First-principles data

According to r2SCAN meta-GGA, the (100) surface of LaMgGe (P4/nmm) (ending in LaMgGe over LaMgGe) has a direction-averaged surface stress (tensile positive) of 1.2 N/m.

According to r2SCAN meta-GGA, the (111) facet of cubic Laves phase NdPt2 (outermost layer half a plane of Pt, subsurface Nd) has a direction-averaged surface stress (tensile positive) of 2.4 N/m.

At the r2SCAN meta-GGA level, the (10-10) facet of TbAuIn (P-62m, No. 189) (outermost layer half a plane of TbAuIn, subsurface In) shows a direction-averaged surface stress (tensile positive) of 1.1 N/m.

At the r²SCAN+rVV10 level, the (010) facet of Mg2CdTe3 (Cc, No. 9) (outermost layer MgCdTe2, subsurface Mg2Te2) shows a direction-averaged surface stress (tensile positive) of 0.2 N/m.

According to r2SCAN meta-GGA, the (10-10) surface of BaIrAl9 (P63/mmc) (ending in half a plane of Ba over Al) has a direction-averaged surface stress (tensile positive) of 0.4 N/m.

According to r2SCAN meta-GGA, the (110) facet of BaGe2F6 (C2/c, No. 15) (outermost layer half a plane of F, subsurface GeF) has a direction-averaged surface stress (tensile positive) of 0.6 N/m.

At the r2SCAN meta-GGA level, the (001) surface of HfTi2N2 (Immm) (ending in half a plane of Hf over N) shows a direction-averaged surface stress (tensile positive) of 0.9 N/m.

According to r²SCAN+rVV10, the (10-10) facet of Nd2TeS2 (P-3m1, No. 164) (outermost layer half a plane of Te, subsurface NdS) (remark: 4f levels left out) has a direction-averaged surface stress (tensile positive) of 0.4 N/m.

According to r²SCAN+rVV10, the (111) facet of rock-salt lanthanum monophosphide (Fm-3m, No. 225) (outermost layer half a plane of P, subsurface La) has a direction-averaged surface stress (tensile positive) of -0.8 N/m.

At the r2SCAN meta-GGA level, the (110) facet of Ca5Pd2 (C2/c, No. 15) (outermost layer Ca, subsurface Pd) shows a direction-averaged surface stress (tensile positive) of 0.1 N/m.

According to r²SCAN+rVV10, the (102) facet of Ba2In5P5 (Pnma, No. 62) (outermost layer 2 In, subsurface 2 P) has a direction-averaged surface stress (tensile positive) of 0.4 N/m.

According to r²SCAN+rVV10, the (001) facet of PrAuSb2 (P4/nmm, No. 129) (outermost layer half a plane of Sb, subsurface Pr) has a direction-averaged surface stress (tensile positive) of -0.3 N/m.

According to r2SCAN meta-GGA, the (110) facet of MgZn2S3 (Cmc21, No. 36) (outermost layer MgZnS2, subsurface Zn2S2) has a direction-averaged surface stress (tensile positive) of 0.2 N/m.

According to r2SCAN meta-GGA, the (210) facet of ZrMnP (Pnma, No. 62) (outermost layer P, subsurface Zr) has a direction-averaged surface stress (tensile positive) of 0.4 N/m.

At the r2SCAN meta-GGA level, the (101) facet of Ho2Au2Sn (P42/mnm, No. 136) (outermost layer HoAu, subsurface Sn) shows a direction-averaged surface stress (tensile positive) of 0.8 N/m.

At the r2SCAN meta-GGA level, the (001) facet of YIrSi (Pnma, No. 62) (outermost layer Y, subsurface Si) shows a direction-averaged surface stress (tensile positive) of 2.4 N/m.